Simulation summary

CaCeBr6 [C2/m, monoclinic]
functional: r²SCAN+rVV10 shifted to the HSE06 gap
refractive index n_b at 589 nm: 2.10
refractive index (589 nm, 52° from c): 2.16
real part of the refractive index at 589 nm with the electric field 35° off the a axis: 2.21

BiMnTeO6 [P21/c]
functional: r²SCAN+U shifted to the HSE06 gap
n (λ = 589 nm, E nearly ⊥ ab): 2.17
refractive index n_b at 589 nm: 2.21
real part of the refractive index at 589 nm with the electric field 4° off the a axis: 2.26

K3H5P4O14 [C2/c, monoclinic]
functional: r²SCAN shifted to the HSE06 gap
real part of the refractive index at 589 nm with the electric field 18° off the a axis: 1.51
refractive index n_b at 589 nm: 1.52
refractive index (589 nm, 21° from c): 1.54

C8H14O10 [P21/c]
functional: r²SCAN+rVV10 shifted to the HSE06 gap
refractive index at 589 nm for light polarized almost perpendicular to the bc plane: 1.52
refractive index (589 nm, 5° from c): 1.61
refractive index n_b at 589 nm: 1.63

GaGeO3 [P-31m, trigonal]
functional: r²SCAN shifted to the HSE06 gap
ordinary refractive index at 589 nm: 1.89
c-axis refractive index at 589 nm: 1.95

C10H12N2O2S [P-1, triclinic]
functional: r²SCAN+rVV10 shifted to the HSE06 gap
refractive index (589 nm, 37° from c): 1.69
real part of the refractive index at 589 nm with the electric field 50° off the a axis: 1.77
refractive index n for 589 nm light polarised in a different direction, also at 50° to [100]: 1.87

Rb3GaSe3 [C2/m, monoclinic]
functional: r²SCAN+rVV10 shifted to the HSE06 gap
refractive index (589 nm, 35° from c): 2.02
refractive index n_b at 589 nm: 2.10
real part of the refractive index at 589 nm with the electric field 47° off the a axis: 2.13

ThSn2O6 [C2/m, monoclinic]
functional: r²SCAN shifted to the HSE06 gap
real part of the refractive index at 589 nm with the electric field 22° off the a axis: 1.91
refractive index (589 nm, 53° from c): 1.93
refractive index n_b at 589 nm: 1.94

K2CdPt2O6 [C2/m]
functional: r²SCAN shifted to the HSE06 gap
refractive index at 589 nm normal to the ab plane: 2.02
refractive index n along [100] at λ = 589 nm: 2.35
refractive index n_b at 589 nm: 2.36

C15H15N3OS [P-1, triclinic]
functional: r²SCAN+rVV10 shifted to the HSE06 gap
refractive index (589 nm, 53° from c): 1.67
refractive index (589 nm, 47° from c): 2.01
index of refraction at 35° to the b-axis for a wavelength of 589 nm: 2.32

PbNiPdO4 [Imma]
functional: r²SCAN+U shifted to the HSE06 gap
refractive index n along [100] at λ = 589 nm: 3.83
refractive index n_b at 589 nm: 2.47
c-axis refractive index at 589 nm: 2.89

C5H5ClN4 [Cmce, orthorhombic]
functional: r²SCAN+rVV10 shifted to the HSE06 gap
refractive index n along [100] at λ = 589 nm: 1.51
refractive index n_b at 589 nm: 1.90
c-axis refractive index at 589 nm: 1.95